formula; symmetry; system; method; remark; surface energy per unit area [J m⁻²]
monoclinic Fe₂Ir₅Ni₂ intermetallic; No. 12; (100) slab, 10.5 Å film; DFT-HSE06; "not the ground state; doubtful: it includes the strain energy of another functional's geometry"; 3.03
orthorhombic Hf₂MoZn₂ intermetallic; No. 65; (100) slab, 5.4 Å film; r2SCAN+SOC; doubtful: it includes the strain energy of another functional's geometry; 1.89
MoZnInF6; P312; (11-20) surface, 5.5 Å film; DFT (LDA); doubtful: it includes the strain energy of another functional's geometry; 0.71
trigonal Nb₃MoAl₂C₂ (niobium molybdenum aluminum carbide); No. 156; (112̄0) slab, 6.1 Å film; DFT-PBEsol; -; 2.87
rhombohedral KCaBr₃ (potassium calcium bromide); No. 148; (0001) slab, 14.3 Å film; DFT-HSE06; -; 0.11
orthorhombic GaAl₂PAs₂(001) surface; No. 71; 5.7 Å film; DFT-r2SCAN; -; 0.91
tetragonal BaWFeP₂ (barium tungsten iron phosphide); No. 119; (100) slab, 3.8 Å film; vdW-DF2; -; 0.99
NiZn13; C2/m; (110) surface, 12.0 Å film; HISS; doubtful: it includes the strain energy of another functional's geometry; 0.96
V2Sn; I4/mmm; (101) surface, 6.1 Å film; MACE-MPA-0 (machine-learned potential); -; 1.64
WC-type HfS(112̄0) surface; -; 8.4 Å film; DFT-HSE06; doubtful: it includes the strain energy of another functional's geometry; 2.06
CaAl2Si2-type BaMg₂As₂(112̄0) surface; No. 164; 13.4 Å film; DFT-PBEsol; -; 0.74
Sc3TiIr4; P4/mmm; (110) surface, 4.4 Å film; r2SCAN+SOC; doubtful: it includes the strain energy of another functional's geometry; 1.88
PdCu4Zn5; P4/mmm; (110) surface, 8.3 Å film; DFT-r2SCAN; doubtful: the cells may differ in a second way, such as a distortion that only some of them made, so their differences needn't come from the stated change; 1.35
tetragonal LaPt₂Zn₂ intermetallic; No. 139; (100) slab, 6.0 Å film; r2SCAN+SOC; doubtful: it includes the strain energy of another functional's geometry; 1.29
orthorhombic Nb₂W₂Mo intermetallic; No. 42; (110) slab, 7.8 Å film; DFT-PBEsol; -; 3.32
RuPt2Al4; R-3m; (0001) surface, 13.7 Å film; DFT-r2SCAN; -; 1.65
orthorhombic Sr₂CeO₄ (strontium cerium oxide); No. 55; (100) slab, 6.1 Å film; DFT-PBEsol; -; 1.15
tetragonal Si₂C(100) surface; No. 119; 9.7 Å film; DFT-HSE06; doubtful: it includes the strain energy of another functional's geometry; 1.51
tetragonal FePt₄Pd intermetallic; No. 123; (101) slab, 10.6 Å film; DFT-r2SCAN; doubtful: it includes the strain energy of another functional's geometry; 1.91
tetragonal Ti₄AgZn intermetallic; No. 123; (110) slab, 6.2 Å film; DFT-PBEsol; -; 2.11
SrNiGe2; Cmmm; (100) surface, 6.2 Å film; WC; doubtful: it includes the strain energy of another functional's geometry; 1.08
Ti5Pd; Cmmm; (100) surface, 8.7 Å film; SG4; doubtful: it includes the strain energy of another functional's geometry; 2.00
orthorhombic Ag₂GeSSe₂(100) surface; No. 36; 12.1 Å film; vdW-DF3-opt2; doubtful: it includes the strain energy of another functional's geometry; 0.22
orthorhombic CuNiSbS₃(010) surface; No. 19; 11.1 Å film; vdW-DF2; doubtful: it includes the strain energy of another functional's geometry; 0.50